Computed values

MgAgAu14 (space group P4/mmm) | DFT-r2SCAN | real part of the relative permittivity at 633 nm: -13 | imaginary dielectric function ε2(633 nm): 2.7